First-principles data

single-layer SnTe with the SnS-type structure (at +2% biaxial strain, relaxed from a polar start) was studied in GGA-PBEsol (remark: not checked against measurements), where its valence band maximum relative to the vacuum above equals -4.258 eV and its conduction band minimum relative to the vacuum above equals -3.552 eV. Within r2SCAN+rVV10, a 4-layer stack of BN in Ab Bc Ca Ab stacking (sites lettered from the bottom, anions in capitals) (remark: not checked against measurements) is found to have a valence band maximum relative to the vacuum above (at K) of -5.731 eV, a share of the valence band maximum on layer 1 from the bottom of 100 %, a share of the valence band maximum on layer 2 from the bottom of 0.00 %, a share of the valence band maximum on layer 3 from the bottom of 0.00 %, a share of the valence band maximum on layer 4 from the bottom of 0.00 % and a conduction band minimum relative to the vacuum above (at M) of -1.050 eV. Within rev-vdW-DF2, a 4-layer stack of H-MoTe2 in AbA CaC BcB CbC stacking (sites lettered from the bottom, anions in capitals) (remark: not checked against measurements) is found to have a valence band maximum relative to the vacuum above of -4.946 eV and a conduction band minimum relative to the vacuum above of -4.137 eV. Within optB86b-vdW, a bilayer of H-MoSTe (Te-Mo-S from the bottom) on WSe2 in AbA BaB stacking (sites lettered from the bottom, anions in capitals, strained to a common lattice) (remark: not checked against measurements) is found to have a valence band maximum relative to the vacuum above of -6.118 eV and a conduction band minimum relative to the vacuum above of -5.194 eV. Within HSE06 on r2SCAN+rVV10 geometries, a 3-layer stack of InSe in AbbA CaaC AccA stacking (sites lettered from the bottom, anions in capitals) (remark: not checked against measurements) is found to have a valence band maximum relative to the vacuum above (at 0.13 of the way from Γ to M) of -6.018 eV, a share of the valence band maximum on layer 1 from the bottom of 26 %, a share of the valence band maximum on layer 2 from the bottom of 49 %, a share of the valence band maximum on layer 3 from the bottom of 25 %, a conduction band minimum relative to the vacuum above (at Γ) of -4.373 eV and a share of the conduction band minimum on layer 1 from the bottom of 31 %. Within rev-vdW-DF2 with spin-orbit coupling, AbA-BcB-CaC-AbA stacked 4-layer MoS2 (sites lettered from the bottom, anions in capitals) (remark: not checked against measurements) is found to have a valence band maximum relative to the vacuum above (at Γ) of -5.623 eV, a share of the valence band maximum on layer 1 from the bottom of 4 %, a share of the valence band maximum on layer 2 from the bottom of 26 %, a share of the valence band maximum on layer 3 from the bottom of 50 %, a share of the valence band maximum on layer 4 from the bottom of 20 % and a conduction band minimum relative to the vacuum above (at 0.53 of the way from Γ to K) of -4.686 eV. Within DFT-LDA, a stack of α-In2Se3-type Ga2Se3 (fourfold side up), α-In2Se3-type Ga2Se3 (fourfold side up) and α-In2Se3-type Ga2Se3 (fourfold side down) (bottom to top) in AcBbA BaCcB CaAbC stacking (sites lettered from the bottom, anions in capitals) (remark: not checked against measurements; rough, as the gap is nearly or fully closed) is found to have a valence band maximum relative to the vacuum above of -5.433 eV and a conduction band minimum relative to the vacuum above of -5.416 eV. Within GGA-PBEsol, single-layer SnSe with the SnS-type structure (relaxed from a polar start) (remark: not checked against measurements; it has no polar well) is found to have a valence band maximum relative to the vacuum above of -4.160 eV and a conduction band minimum relative to the vacuum above of -3.517 eV. the AbC BaC structure of the antiparallel (AP) bilayer with PtS2 above HfS2 (sites lettered from the bottom, anions in capitals, strained to a common lattice) was studied in rev-vdW-DF2 with spin-orbit coupling (remark: not checked against measurements), where its valence band maximum relative to the vacuum above (at 0.30 of the way from Γ to K) equals -6.349 eV, its share of the valence band maximum on layer 1 from the bottom equals 16 %, its share of the valence band maximum on layer 2 from the bottom equals 84 %, its conduction band minimum relative to the vacuum above (at M) equals -5.595 eV, its share of the conduction band minimum on layer 1 from the bottom equals 99 % and its share of the conduction band minimum on layer 2 from the bottom equals 1 %. Within rev-vdW-DF2 with spin-orbit coupling, a stack of MoS2, MoS2 and WS2 (bottom to top) in AbA BaB AbA stacking (sites lettered from the bottom, anions in capitals, strained to a common lattice) (remark: not checked against measurements) is found to have a valence band maximum relative to the vacuum above (at Γ) of -5.547 eV, a share of the valence band maximum on layer 1 from the bottom of 15 %, a share of the valence band maximum on layer 2 from the bottom of 54 %, a share of the valence band maximum on layer 3 from the bottom of 31 %, a conduction band minimum relative to the vacuum above (at 0.53 of the way from Γ to K) of -4.487 eV and a share of the conduction band minimum on layer 1 from the bottom of 37 %. Within PBEsol with spin-orbit coupling, single-layer GeSe with the SnS-type structure (at -2% strain along the zigzag axis with the other axis held, relaxed from a polar start) (remark: not checked against measurements) is found to have a valence band maximum relative to the vacuum above (at 0.80 of the way from Γ to X) of -4.066 eV and a conduction band minimum relative to the vacuum above (at 0.81 of the way from Γ to Y) of -3.524 eV. Within rev-vdW-DF2, 3-layer MoSe2 with mixed 3R/2H stacking (AbA BcB CbC) (sites lettered from the bottom, anions in capitals) (remark: not checked against measurements) is found to have a valence band maximum relative to the vacuum above of -5.285 eV and a conduction band minimum relative to the vacuum above of -4.277 eV. Within DFT-LDA, a parallel bilayer of HfS2 on H-MoTe2 in AbA BcA stacking (sites lettered from the bottom, anions in capitals, strained to a common lattice) (remark: not checked against measurements; rough, as the gap is nearly or fully closed) is found to have a valence band maximum relative to the vacuum above of -5.551 eV and a conduction band minimum relative to the vacuum above of -5.545 eV. Within rev-vdW-DF2 with spin-orbit coupling, a 3-layer stack of GaSe in AbbA CaaC AccA stacking (sites lettered from the bottom, anions in capitals) (remark: not checked against measurements) is found to have a valence band maximum relative to the vacuum above (at 0.11 of the way from Γ to K) of -5.491 eV, a share of the valence band maximum on layer 1 from the bottom of 28 %, a share of the valence band maximum on layer 2 from the bottom of 48 %, a share of the valence band maximum on layer 3 from the bottom of 24 %, a conduction band minimum relative to the vacuum above (at Γ) of -4.351 eV and a share of the conduction band minimum on layer 1 from the bottom of 30 %. a rhombohedral-stacked WSe2 bilayer in the AbA BcB configuration (under a vertical pressure of 2 GPa, sites lettered from the bottom, anions in capitals) was studied in optB86b-vdW (remark: not checked against measurements), where its valence band maximum relative to the vacuum above equals -5.088 eV and its conduction band minimum relative to the vacuum above equals -3.864 eV. Within DFT-LDA, a 4-layer stack of WSi2N4 in AbBcBbA BcCaCcB CaAbAaC AbBcBbA stacking (sites lettered from the bottom, anions in capitals) (remark: not checked against measurements) is found to have a valence band maximum relative to the vacuum above of -4.912 eV and a conduction band minimum relative to the vacuum above of -3.278 eV. a two-layer vdW heterostructure stacked AbA BaB with MoSe2 beneath H-MoSTe (Te-Mo-S from the bottom) (sites lettered from the bottom, anions in capitals, strained to a common lattice) was studied in DFT-LDA (remark: not checked against measurements), where its valence band maximum relative to the vacuum above equals -6.175 eV and its conduction band minimum relative to the vacuum above equals -5.358 eV. Within rev-vdW-DF2, an antiparallel bilayer of Bi2Se3 on InSe in AbbA BaCbA stacking (sites lettered from the bottom, anions in capitals, strained to a common lattice) (remark: not checked against measurements) is found to have a valence band maximum relative to the vacuum above of -5.802 eV and a conduction band minimum relative to the vacuum above of -5.101 eV. antiparallel bilayer SnS2 with AbC AcB stacking (under a vertical pressure of 4 GPa, sites lettered from the bottom, anions in capitals) was studied in rev-vdW-DF2 (remark: not checked against measurements), where its valence band maximum relative to the vacuum above equals -6.669 eV and its conduction band minimum relative to the vacuum above equals -5.500 eV. an antiparallel bilayer of SnS2 on GaSe in AbbA BaC stacking (sites lettered from the bottom, anions in capitals, strained to a common lattice) was studied in DFT-LDA (remark: not checked against measurements), where its valence band maximum relative to the vacuum above equals -6.070 eV and its conduction band minimum relative to the vacuum above equals -5.521 eV. the NbOI2-type phase of monolayer NbOI2 (at -2% strain along the metal-oxygen chain axis with the other axis held, relaxed from a polar start) was studied in PBEsol with spin-orbit coupling (remark: not checked against measurements; it has no polar well), where its valence band maximum relative to the vacuum above (at Γ) equals -5.067 eV and its conduction band minimum relative to the vacuum above (at Γ) equals -4.533 eV. Within HSE06 on r2SCAN+rVV10 geometries, a parallel bilayer of CdI2-type CaCl2 on InSe in AbbA CaB stacking (sites lettered from the bottom, anions in capitals, strained to a common lattice) (remark: not checked against measurements) is found to have a valence band maximum relative to the vacuum above (at 0.22 of the way from Γ to K) of -6.413 eV, a share of the valence band maximum on layer 1 from the bottom of 98 %, a share of the valence band maximum on layer 2 from the bottom of 2 %, a conduction band minimum relative to the vacuum above (at Γ) of -4.083 eV, a share of the conduction band minimum on layer 1 from the bottom of 98 % and a share of the conduction band minimum on layer 2 from the bottom of 2 %. Within rev-vdW-DF2, a bilayer of α-In2Se3 (fourfold side up) on α-In2Se3 (fourfold side down) in AbBcA BaCcB stacking (under a vertical pressure of 8 GPa, sites lettered from the bottom, anions in capitals) (remark: not checked against measurements; rough, as the gap is nearly or fully closed; a layer's own planes slip at some shifts, so it may keep its form only by symmetry; the stacking is a saddle in r2SCAN+rVV10 once the layers' own planes may shear) is found to have a valence band maximum relative to the vacuum above of -4.709 eV and a conduction band minimum relative to the vacuum above of -4.721 eV. Within rev-vdW-DF2, 1L-HfS2 on polar 1L-CuInP2S6 (√3×√3 on 1×1 cells, rotated by 30°, the polar layer strained to fit, the polar layer's dipole away from HfS2, which lies on its side without the Cu) (remark: not checked against measurements) is found to have a valence band maximum relative to the vacuum above of -6.526 eV and a conduction band minimum relative to the vacuum above of -5.353 eV. an anti-aligned SnSe2-on-GaSe bilayer in the AbbA BaC registry (sites lettered from the bottom, anions in capitals, strained to a common lattice) was studied in optB86b-vdW (remark: not checked against measurements), where its valence band maximum relative to the vacuum above equals -5.882 eV and its conduction band minimum relative to the vacuum above equals -5.399 eV. a 5-layer stack of WS2 in AbA BaB AcA CaC AcA stacking (sites lettered from the bottom, anions in capitals) was studied in optB86b-vdW (remark: not checked against measurements), where its valence band maximum relative to the vacuum above equals -5.354 eV and its conduction band minimum relative to the vacuum above equals -4.260 eV. Within r2SCAN+rVV10, a heterobilayer of PtS2 stacked on polar α-In2Se3 (2×2 on √3×√3 cells, rotated by 30°, the polar layer strained to fit, the polar layer's dipole away from PtS2, which lies on its sixfold side) (remark: not checked against measurements) is found to have a valence band maximum relative to the vacuum above (at 0.67 of the way from Γ to M in the supercell's folded zone) of -6.527 eV, a share of the valence band maximum on layer 1 from the bottom of 22 %, a share of the valence band maximum on layer 2 from the bottom of 78 %, a conduction band minimum relative to the vacuum above (at Γ in the supercell's folded zone) of -5.590 eV, a share of the conduction band minimum on layer 1 from the bottom of 97 % and a share of the conduction band minimum on layer 2 from the bottom of 3 %. Within rev-vdW-DF2 with spin-orbit coupling, an antiparallel bilayer of H-WTe2 on H-MoTe2 in AbA CbC stacking (sites lettered from the bottom, anions in capitals, strained to a common lattice) (remark: not checked against measurements) is found to have a valence band maximum relative to the vacuum above (at K) of -4.636 eV, a share of the valence band maximum on layer 1 from the bottom of 1 %, a share of the valence band maximum on layer 2 from the bottom of 99 %, a conduction band minimum relative to the vacuum above (at K) of -3.922 eV, a share of the conduction band minimum on layer 1 from the bottom of 99 % and a share of the conduction band minimum on layer 2 from the bottom of 1 %. a MoSe2/WSe2/WSe2 van der Waals heterostructure (bottom/middle/top) in the AbA/BaB/AbA configuration (sites lettered from the bottom, anions in capitals, strained to a common lattice) was studied in HSE06 on r2SCAN+rVV10 geometries (remark: not checked against measurements), where its valence band maximum relative to the vacuum above (at Γ) equals -5.324 eV, its share of the valence band maximum on layer 1 from the bottom equals 13 %, its share of the valence band maximum on layer 2 from the bottom equals 61 %, its share of the valence band maximum on layer 3 from the bottom equals 26 %, its conduction band minimum relative to the vacuum above (at K) equals -3.781 eV and its share of the conduction band minimum on layer 1 from the bottom equals 100 %. Within rev-vdW-DF2, an antiparallel bilayer of GaSe-type AlS on H-MoTe2 in AbA CbbC stacking (sites lettered from the bottom, anions in capitals, strained to a common lattice) (remark: not checked against measurements) is found to have a valence band maximum relative to the vacuum above of -5.030 eV and a conduction band minimum relative to the vacuum above of -4.331 eV. antiparallel bilayer PtSe2 with AbC AcB stacking (under a vertical pressure of 8 GPa, sites lettered from the bottom, anions in capitals) was studied in rev-vdW-DF2 (remark: not checked against measurements), where its valence band maximum relative to the vacuum above equals -4.947 eV and its conduction band minimum relative to the vacuum above equals -4.678 eV. Janus MoSSe (Se-Mo-S from bottom to top) on monolayer WSe2 with AbA CaC stacking (sites lettered from the bottom, anions in capitals, strained to a common lattice) was studied in optB86b-vdW (remark: not checked against measurements), where its valence band maximum relative to the vacuum above equals -5.962 eV and its conduction band minimum relative to the vacuum above equals -4.699 eV.